Simulation summary

Formula; Space group; System; Method; Result
Fe3Ni2Cs5O10; #122; transition: Néel; HSE06 fit to orders; "mean-field Néel temperature by the fit to orders in HSE06 1303 K; Curie-Weiss temperature by the fit to orders in HSE06 -1312 K; magnon bandwidth by the fit to orders in HSE06 226 meV; magnon speed by the fit to orders in HSE06 40.2 km/s"
Fe2O5; #44; transition: Néel; HSE06 fit to orders; "mean-field Néel temperature by the fit to orders in HSE06 913 K; Curie-Weiss temperature by the fit to orders in HSE06 -1094 K; magnon bandwidth by the fit to orders in HSE06 67 meV; magnon speed by the fit to orders in HSE06 19.2 km/s"
VO; Cmcm; transition: Néel; HSE06 fit to orders; "mean-field Néel temperature by the fit to orders in HSE06 1646 K; Curie-Weiss temperature by the fit to orders in HSE06 -2681 K; magnon bandwidth by the fit to orders in HSE06 344 meV; magnon speed by the fit to orders in HSE06 86.4 km/s"
FeAgRb2Cl6; #87; transition: Néel; HSE06 fit to orders; "mean-field Néel temperature by the fit to orders in HSE06 65 K; Curie-Weiss temperature by the fit to orders in HSE06 -189 K; magnon bandwidth by the fit to orders in HSE06 13 meV; magnon speed by the fit to orders in HSE06 10.0 km/s"
Mo2MgO4; #227; transition: Néel; HSE06 fit to orders; "mean-field Néel temperature by the fit to orders in HSE06 692 K; Curie-Weiss temperature by the fit to orders in HSE06 -2053 K"
MnCuTeO5F; #33; transition: Néel; HSE06 fit to orders; "mean-field Néel temperature by the fit to orders in HSE06 73 K; Curie-Weiss temperature by the fit to orders in HSE06 -30 K; magnon bandwidth by the fit to orders in HSE06 34 meV; magnon speed by the fit to orders in HSE06 3.4 km/s"
Mn4GeSe2; #139; transition: Néel; HSE06 fit to orders; "mean-field Néel temperature by the fit to orders in HSE06 1097 K; Curie-Weiss temperature by the fit to orders in HSE06 -1897 K; magnon bandwidth by the fit to orders in HSE06 119 meV; magnon speed by the fit to orders in HSE06 34.9 km/s"
W2O5; #15; transition: Néel; HSE06 fit to orders; "mean-field Néel temperature by the fit to orders in HSE06 322 K; Curie-Weiss temperature by the fit to orders in HSE06 -105 K; magnon bandwidth by the fit to orders in HSE06 215 meV; magnon speed by the fit to orders in HSE06 63.9 km/s"